DFT results

Crystal  Symmetry  System  measured  Theory  Remark  Result
rhombohedral BaLu4O9Sr2  R3  -  -  HSE06  -  energy of mixing from Ba3Lu4O9 and Sr3Lu4O9 in the R3 structure -10.76 meV/atom
C40 chromium disilicide  -  Cr-site Hf, 1 in every 9 substituted  undoped CrSi2 (C40, P6222): band gap = 0.35 eV (thermal gap, resistivity and Hall effect)  PBE0  doubtful  calculated widest gap near the Fermi level 0.425 eV; calculated gap between filled and empty levels 0.425 eV
trigonal In3NiPd (11-20)  P-3m1  slab thickness = 8.9 Å  -  r²SCAN  -  work function 4.39 eV
ordered HfS1.75Se0.25  -  neutral Hf monovacancy (site 2 of 4) in a sheet, cell size N_atoms = 36  -  r²SCAN  doubtful: the moment doesn't fit the electron count, so bands are partly filled on this k-mesh  net spin moment of the cell 1 μB; largest spin moment on one atom 0.338 μB
monoclinic C7Hf4Nb2Ta  Cm  -  -  GGA-PBEsol  -  energy of formation -0.90 eV/atom
monoclinic Ge5Si7  Pm  Ge-site As (site 1 of 5), 1 in every 10 substituted  -  GGA-PBEsol  -  substitution energy 0.51 eV
1T-SnSe2  P-3m1  Li substituting for Sn, 1 in 9  undoped SnSe2 (trigonal, P-3m1): band gap = 0.97 eV (indirect)  r2SCAN+rVV10  -  calculated widest gap near the Fermi level 0.480 eV; calculated gap between filled and empty levels 0.000 eV
orthorhombic USi (uranium monosilicide)  Pnma  -  -  HSE06  -  density of states within about 0.2 eV of the Fermi level 0.487 states/eV per atom; spin polarisation near the Fermi level -17.37 %; largest spin moment on one atom 1.849 μB